| crystal | system | functional | TS bond length of the new H-O bond [Å] | TS bond length of the new O-Ti bond [Å] | saddle-point distance R(H···O) of the bond broken in the reaction [Å] | lower limit on νi of the TS imaginary mode [cm^-1] |
|---|---|---|---|---|---|---|
| bare TiO2(101) in the anatase structure | reaction MeOH → OMe* + H* (dissociative adsorption), cell area 1.16 nm² | r2SCAN+rVV10 | 1.17 | 2.00 | 1.33 | 964 |